Simulation summary

With HSE, we obtain for HZO [I4_1/a] (remark: doubtful: it includes the strain energy of another functional's geometry) an energy of mixing from ZrO2 and HfO2 in the P42/nmc structure of 0.736 meV/atom.
Calculations on Hf3ZrO8 [I-42m] with SevenNet-0 (machine-learned potential) yield an energy of mixing from ZrO2 and HfO2 in the P42/nmc structure of -0.703 meV/atom.